Computed values

isolated Cu⁰–Bi⁰ atom pair, zero of energy at infinitely separated atoms, lowest electronic state obtained by scalar-relativistic MP2 (remark: not checked against measurements; lacks spin-orbit coupling, which matters here) → interaction energy at a separation of 1.1 Å 126.0 eV, interaction energy at a separation of 1.2 Å 78.88 eV, interaction energy at a separation of 1.3 Å 49.83 eV, interaction energy at a separation of 1.4 Å 31.17 eV, interaction energy at a separation of 1.5 Å 19.17 eV, interaction energy at a separation of 1.6 Å 11.43 eV
isolated Sn⁰–Hf⁰ atom pair, zero of energy at infinitely separated atoms, lowest electronic state obtained by scalar-relativistic MP2 (remark: not checked against measurements; lacks spin-orbit coupling, which matters here) → interaction energy at a separation of 1.1 Å 175.7 eV, interaction energy at a separation of 1.2 Å 115.9 eV, interaction energy at a separation of 1.3 Å 76.73 eV, interaction energy at a separation of 1.4 Å 50.60 eV, interaction energy at a separation of 1.5 Å 33.04 eV, interaction energy at a separation of 1.6 Å 21.22 eV
isolated Pd⁰–Au⁰ atom pair, zero of energy at infinitely separated atoms, lowest electronic state obtained by scalar-relativistic Hartree-Fock (remark: not checked against measurements) → interaction energy at a separation of 0.4 Å 8119.9 eV, interaction energy at a separation of 0.45 Å 5641.4 eV, interaction energy at a separation of 0.5 Å 4037.1 eV, interaction energy at a separation of 0.6 Å 2220.3 eV, interaction energy at a separation of 0.7 Å 1278.6 eV, interaction energy at a separation of 0.8 Å 748.3 eV
isolated Br⁰–Ag⁰ atom pair, zero of energy at infinitely separated atoms, lowest electronic state obtained by scalar-relativistic CCSD(T) (remark: not checked against measurements) → interaction energy at a separation of 0.45 Å 3370.1 eV, interaction energy at a separation of 0.5 Å 2407.1 eV, interaction energy at a separation of 0.6 Å 1334.4 eV, interaction energy at a separation of 0.7 Å 799.8 eV, interaction energy at a separation of 0.8 Å 492.4 eV, interaction energy at a separation of 0.9 Å 300.6 eV
isolated Lu⁰–Ir⁰ atom pair, zero of energy at infinitely separated atoms, lowest electronic state obtained by scalar-relativistic PBE0 (remark: not checked against measurements) → interaction energy at a separation of 0.45 Å 7242.8 eV, interaction energy at a separation of 0.5 Å 5089.0 eV, interaction energy at a separation of 0.6 Å 2575.1 eV, interaction energy at a separation of 0.7 Å 1386.8 eV, interaction energy at a separation of 0.8 Å 781.4 eV, interaction energy at a separation of 0.9 Å 451.1 eV
isolated Cd⁰–Te⁰ atom pair, zero of energy at infinitely separated atoms, lowest electronic state obtained by scalar-relativistic Hartree-Fock (remark: not checked against measurements) → interaction energy at a separation of 1.4 Å 51.10 eV, interaction energy at a separation of 1.5 Å 33.92 eV, interaction energy at a separation of 1.6 Å 22.65 eV, interaction energy at a separation of 1.8 Å 10.06 eV, interaction energy at a separation of 2 Å 4.284 eV, interaction energy at a separation of 2.2 Å 1.716 eV
an isolated pair of neutral Be and Lu atoms, lowest electronic state found, relative to the separate atoms by scalar-relativistic ωB97M-V (remark: not checked against measurements) → interaction energy at a separation of 1.6 Å 5.075 eV, interaction energy at a separation of 1.8 Å 2.671 eV, interaction energy at a separation of 2 Å 1.229 eV, interaction energy at a separation of 2.2 Å 0.454 eV, interaction energy at a separation of 2.4 Å -0.172 eV
isolated B⁰–Si⁰ atom pair, zero of energy at infinitely separated atoms, lowest electronic state obtained by scalar-relativistic r2SCAN (remark: not checked against measurements) → interaction energy at a separation of 0.7 Å 78.13 eV, interaction energy at a separation of 0.8 Å 51.04 eV, interaction energy at a separation of 0.9 Å 34.20 eV, interaction energy at a separation of 1 Å 22.72 eV, interaction energy at a separation of 1.1 Å 14.50 eV, interaction energy at a separation of 1.2 Å 8.639 eV